Task: estimate the SCAN+rVV10 result for the point defect In_Cd in FrCdCl3 in Pm-3m (1 in 8) (remark: doubtful: it includes the strain energy of another functional's geometry).
Answer: energy of substitution 0.6 eV

Q: What does r2SCAN give for the point defect V_Hf⁰ (site 2 of 2) in ordered Hf0.6Ti0.4N in I4/mmm (50-atom cell)?
A: The N(E) within ~0.4 eV of EF is 0.340 states/eV per atom.